rVV10 predicts that the (110) surface of CsCl-type IrSc (13.5 Å thick) has an E_vac − EF of 4.4 eV.
PBEsol predicts that Mo₄W₅ [No. 12] has an average volume per atom of 16 Å^3/atom.
r2SCAN gives Be₄CN₈Si₃ [No. 5] a hole effective mass (harmonic mean over directions) of 0.706 m₀ and an alloy formation enthalpy from the I4̄2d parent compounds BeCN₂ and BeSiN₂ of 67.12 meV per atom.
r2SCAN gives HfO₃Zn [No. 62] a formation energy from the elements of -2.9 eV/atom.